Simulation summary

HSE06 predicts that Li<sub>4</sub>AgCuSb<sub>2</sub> (space group #160) has a computed smallest valence-to-conduction band gap at the same k-point of 1.158 eV.
PBEsol gives ordered WGe<sub>0.5</sub>Si<sub>1.5</sub> (space group #38) (-3% biaxial strain parallel to (100)) an a of 4.613 Å, a unit cell dimension b of 4.430 Å, a c-axis length of 7.667 Å, a density ρ of 11.12 g/cm³, an average nearest-neighbor distance of 2.542 Å and a shortest center-to-vertex distance in the W coordination polyhedron of 2.538 Å.